First-principles data

Q: What does DD-PBE0 on HSE06 geometries give for F on O's site next to a vacancy of O in HfO2 (space group Pca21) (charge 0, spin 1/2, on the O site with 3 Hf at a mean 2.10 Å and the O site with 4 Hf at a mean 2.18 Å, about C1 symmetry, nucleus: Hf with 7 O at 2.04 to 2.27 Å, 3.49 Å from the atom with the most spin) (remark: hardly checked against measurements for such a metal; the electron may be partly the host's own; the orbital term is left out, and may be large; the isotropic part lacks core polarization)?
A: The isotropic component of the ¹⁷⁷Hf hyperfine tensor is 9.57 MHz and the dipolar ¹⁷⁷Hf hyperfine coupling constant T (A∥ = a_iso + 2T) is 0.41 MHz.

Task: estimate the PBEsol on HSE06 geometries result for the complex formed by an O vacancy and a Si-on-Hf antisite defect in hafnon (HfSiO₄) (charge +1, spin 1/2, about Cs symmetry, nucleus: Hf with 8 O at 2.10 to 2.28 Å, 3.65 Å from the atom with the most spin) (remark: this charge is never the stable one; the isotropic part lacks core polarization).
Answer: isotropic component of the ¹⁷⁷Hf hyperfine tensor 33.0 MHz and dipolar ¹⁷⁷Hf hyperfine coupling constant T (A∥ = a_iso + 2T) 2.49 MHz

Task: estimate the r2SCAN on HSE06 geometries result for the complex formed by an O vacancy and Ta substituting for Hf in ordered Hf₀.₅Zr₀.₅O₂ (space group Pc) (polar orthorhombic phase, Hf and Zr in alternate (001) planes, charge -2, spin 1/2, on the O site with 1 Hf and 2 Zr at a mean 2.11 Å, about C1 symmetry, nucleus: Hf with 7 O at 2.05 to 2.27 Å, 3.45 Å from the atom with the most spin) (remark: hardly checked against measurements for such a metal; the isotropic part lacks core polarization).
Answer: isotropic component of the ¹⁷⁷Hf hyperfine tensor 5.83 MHz and dipolar ¹⁷⁷Hf hyperfine coupling constant T (A∥ = a_iso + 2T) 0.16 MHz

Task: estimate the r2SCAN on HSE06 geometries result for the complex formed by Hf substituting for Al and Ga substituting for Al in AlN (charge 0, spin 1/2, about C1 symmetry, nucleus: Hf with 5 N at 2.02 to 2.94 Å, part of the defect and with the most spin) (remark: hardly checked against measurements for such a metal; the orbital term is left out, and may be large; the isotropic part lacks core polarization).
Answer: isotropic component of the ¹⁷⁷Hf hyperfine tensor 133 MHz and dipolar ¹⁷⁷Hf hyperfine coupling constant T (A∥ = a_iso + 2T) 24.2 MHz